Calculated properties

The bound He–vacancy pair, with the vacancy on the Ta site, in tantalum mononitride in P-6m2 (He surrounded by 6 N and 8 Ta, including the cost of creating the vacancy, relative to gas-phase He and pure elemental Ta) was studied in r²SCAN (remark: not checked against measurements), where its solution energy (without zero-point energy) equals 4.73 eV and its solution energy (with zero-point energy) equals 4.82 eV. Ru on N's site in Nb4N3 in I4/mmm (the lowest of the inequivalent sites) was studied in r²SCAN (remark: not checked against measurements), where its solution energy (against bulk Ru and N2) equals 7.37 eV. Within r²SCAN, cobalt at an interstitial site in AlTa2C in P6_3/mmc (remark: not checked against measurements) is found to have a solution energy (against bulk Co) of 0.83 eV. One NH3 molecule in amorphous SiBCN (hydrogen content 8 at.%, cell composition Si28B24N54C8H10) (lowest-energy site in one cell, centered 2.45 Å from the nearest atom of the pristine glass, shortest contact H–N 1.75 Å) was studied in r2SCAN on r2SCAN+rVV10 geometries (remark: not checked against measurements; the glass is a bond-switching model; for the intact gas, which may also react with the glass), where its solution energy (from the free gas, negative if bound) equals -1.61 eV. Within PBEsol on r2SCAN geometries, amorphous Al2O3 with one added Ir atom (charge q = +1, EF − E_VBM = Eg/2, mean of the per-cell minimum-energy sites) (remark: not checked against measurements; a learned potential made the glass; the glass settled further in some cells) is found to have a solution energy (against bulk Ir) of 4.02 eV and a solution energy (against a free Ir atom) of -4.35 eV. Within DD-PBE0 on r2SCAN geometries, Ru_i in Si-rich a-SiN:H with 13 at.% H (charge q = +1, EF − E_VBM = Eg/2, mean of the per-cell minimum-energy sites) (remark: not checked against measurements; the glass is a bond-switching model) is found to have a solution energy (against a free Ru atom) of -4.08 eV. Within RPBE on rescaled r2SCAN geometries, the bound H–vacancy pair, with the vacancy on the Si site, in dinickel silicide in Pnma (Si vacancy creation plus H insertion beside 5 Ni, chemical potentials set by H2 gas and pure silicon) (remark: not checked against measurements) is found to have a solution energy (without zero-point energy) of 1.87 eV and a solution energy (with zero-point energy from r2SCAN) of 1.87 eV. Within HSE06 on r2SCAN geometries, Tl dissolved interstitially in amorphous silicon nitride SiN:H with 20% H (charge q = +2, EF − E_VBM = Eg/2, mean of the per-cell minimum-energy sites) (remark: not checked against measurements; the glass is a bond-switching model; charge or spin leaves the guest in some cells; an electronic state is unsure; the guest binds to a flaw of the glass in some cells; this method may prefer other sites) is found to have a solution energy (against a free Tl atom) of 1.35 eV. Within r²SCAN, O bound to a monovacancy in elemental silver in Fm-3m (oxygen uptake from H2O with H2 evolution, at a site bordered by 4 Ag, counting the cost of creating the vacancy) (remark: not checked against measurements) is found to have a solution energy (without zero-point energy) of 2.96 eV and a solution energy (with zero-point energy) of 2.69 eV. Within r2SCAN on r2SCAN+rVV10 geometries, one Kr atom in densified amorphous SiO2 network (lowest-energy site in one cell, centered 2.97 Å from the nearest atom of the pristine glass, shortest contact Kr–O 3.09 Å) (remark: not checked against measurements; the glass is a bond-switching model) is found to have a solution energy (from the free gas, negative if bound) of 0.09 eV. One Kr atom in Si3N4 glass (lowest-energy site in one cell, centered 2.53 Å from the nearest atom of the pristine glass, shortest contact Kr–N 2.70 Å) was studied in rev-vdW-DF2 on r2SCAN+rVV10 geometries (remark: not checked against measurements; a learned potential made the glass), where its solution energy (from the free gas, negative if bound) equals 1.88 eV. Within r2SCAN on r2SCAN+rVV10 geometries, one Ne atom in carbon-doped oxide (SiCOH) with one CH3 per Si (amorphous Si22C22O33H66 model) (lowest-energy site in one cell, centered 2.37 Å from the nearest atom of the pristine glass, shortest contact Ne–H 2.54 Å) (remark: not checked against measurements; the glass is a bond-switching model) is found to have a solution energy (from the free gas, negative if bound) of -0.04 eV.